First-principles data

In6Se5S, sheet by LAK (remark: doubtful) → EA 3.9 eV
hexagonal Co2PBr (11-20) surface [P-6m2], film 9.8 angstroms in thickness by DFT-PBE → mean nearest-neighbor separation 2.240 Å, height difference between the highest and lowest nuclei in the film 9.752 Å, minimum distance between any two atoms 2.142 Å
GeSiO4 [I-4], neutral Ge vacancy, 30-atom cell, from the pure elements by DFT (r2SCAN) → formation energy 9.8 eV
monoclinic hafnium vanadium selenide (Hf2VSe6) [C2/m] by DFT (LDA) (remark: doubtful: it includes the strain energy of another functional's geometry) → formation enthalpy -1.1 eV/atom
AlInGaPSb2 [C2221], (110) surface, 11.5 Å film by DFT-PBEsol → mean nearest-neighbor separation 2.559 Å, height difference between the highest and lowest nuclei in the film 10.00 Å, minimum distance between any two atoms 2.382 Å
orthorhombic hafnium titanium nitride (HfTiN) [Cmmm], (1 0 0)-oriented surface, film 13.9 angstroms in thickness by DFT-PBEsol → work function Φ 3.6 eV
CaCdC2O6 [R-3], Si substituting for C, 1 in 8 by vdW-DF-cx (remark: doubtful: it includes the strain energy of another functional's geometry) → substitutional energy -1.9 eV
monoclinic hafnium tin sulfide (HfSn3S8) [Cm], neutral S vacancy (site 1 of 8), relative to the pure elements, supercell of 24 atoms by optB86b-vdW (remark: doubtful: it includes the strain energy of another functional's geometry) → formation energy 1.7 eV